Simulation summary

Ga2HfTaN5 (Pmc21, orthorhombic) by r2SCAN -> density 9.13 g/cm³, energy above competing phases 66 meV/atom, cohesive energy 5.97 eV/atom
(211) MnRu3 surface (Pmmn, orthorhombic) by r2SCAN -> surface energy 2.67 J/m²
Co2RhZn2 (I4/mmm, tetragonal) by optB86b-vdW -> net moment 0.63 μB per atom
ZrTi3Mn6Si2 (P3m1, trigonal) by r2SCAN -> shear modulus 99 GPa, Young's modulus 225 GPa
MgPtSn2 (P3m1, trigonal) by r2SCAN -> density 7.81 g/cm³, energy above competing phases 13 meV/atom, cohesive energy 4.01 eV/atom, states at Fermi level 0.33 per eV per atom
LBO (lithium triborate) by r2SCAN -> density 2.48 g/cm³, energy above competing phases -2 meV/atom, cohesive energy 6.40 eV/atom [measured: density 2.47 g/cm³ (single crystal)]
Zr2OSe3 (C2/m, monoclinic) by r2SCAN+rVV10 -> volume 21.5 Å³ per atom
ZrTi2Co (Cmcm, orthorhombic) by r2SCAN -> volume 16.9 Å³ per atom
Zn2ZrGeN4 (Pc, monoclinic) by r2SCAN -> density 5.83 g/cm³, energy above competing phases 56 meV/atom, cohesive energy 4.63 eV/atom
BaFeTe3 (P21/c, monoclinic) by r2SCAN -> density 5.76 g/cm³, energy above competing phases 93 meV/atom, cohesive energy 3.52 eV/atom
CaMn3Ge (I4/mmm, tetragonal) by r2SCAN -> energy of formation -0.36 eV per atom
TiTaO4 (I41md, tetragonal) by LDA+U, by the generalised Bloch theorem (remark: with a gain too small to trust) -> period of the spin spiral, by the generalised Bloch theorem 11 Å
sodium tetrachloroberyllate (Na2BeCl4) (Pnma, orthorhombic) by r2SCAN0 -> volume 23.1 Å³ per atom
MnAlSi (P4/nmm) by r2SCAN -> shear modulus 158 GPa, Young's modulus 369 GPa
manganese disulfide (MnS2) (P-3m1, trigonal) by r2SCAN+rVV10 -> shear modulus 25 GPa, Young's modulus 61 GPa
MgAlSb (R-3m, rhombohedral) by r2SCAN+rVV10 -> calculated band gap 0.00 eV